Calculated properties

We ran r2SCAN on a vacancy of Hf in HfO2 [Pca21] (net spin 1 μB at charge -3 and 0 μB at charge -4, in a metastable form at charge -4) (remark: one charge is never the lowest (negative U); such energies were too low in their lab check) and found that its vertical emission energy for recombination of a conduction band electron with the defect in charge state -3 is 2.25 eV, its vertical optical ionization energy, electron to the conduction band, initial charge state -4 is 4.60 eV, its vertical photoluminescence energy for hole capture at charge -4 is 0.34 eV and its vertical valence-band-to-defect transition energy, initial charge -3 is 2.69 eV.